Computed values

We ran transition-state theory on r2SCAN+rVV10 on Hf_1 on Cu(110) (remark: this method missed its lab check on barriers; the adatom is metastable, as it's lower once it enters or rearranges the surface; the adatom is partly embedded, or the surface buckles under it) and found that its rate per path of hopping in the second easiest direction (25 °C) is 3.7e-26 s⁻¹, its rate per path of hopping in the second easiest direction (100 °C) is 1.5e-18 s⁻¹, its rate per path of hopping in the second easiest direction (250 °C) is 6.9e-10 s⁻¹ and its rate per path of hopping in the second easiest direction (400 °C) is 4.4e-05 s⁻¹.